DFT results

compound & system & theory & remark & result \\
\hline
S substituting for Al at the metastable form of the coincidence interface of Al-terminated θ-CuAl2(001) with Ta-terminated WC-type TaN(0001) & one solute atom per 1.08 nm², matched at 3:15 surface cells, rotated by 15°, TaN strained by 0.1% and -3.7% & DFT (r2SCAN) & not checked against measurements; an idealized interface, with no sites tried inside the TaN; the clean interface may be only metastable; the fracture surfaces are metastable; the host has moments that may be an artifact; the conductor would break within itself first & free-surface segregation energy (substitutional, bulk CuAl$_2$ reference, solute on the CuAl$_2$ fracture face, negative = binding) -3.46 eV \\
S substituting for Al at the coincidence interface of Al-terminated θ-CuAl2(001) with two sheets of graphene & one solute atom per 1.08 nm², matched at 3:20 surface cells, rotated by 15°, graphene strained by 3.5% and -0.4% & r²SCAN+rVV10 & not checked against measurements; an idealized interface, with no sites tried inside the graphene & free-surface segregation energy from a substitutional site in bulk CuAl2 (negative if bound) (solute on the graphene fracture surface) 2.96 eV \\
Cl substituting for Al at the coincidence interface of Al-terminated θ-CuAl2(001) with TiN(001) & one solute atom per 0.72 nm², matched at 1:4 surface cells, rotated by 0°, TiN strained by 0.3% and 0.3% & DFT (r2SCAN) & not checked against measurements; an idealized interface, with no sites tried inside the TiN & E$_{seg}$ at the TiN fracture surface vs. a bulk CuAl$_2$ substitutional site (negative = bound) -2.87 eV \\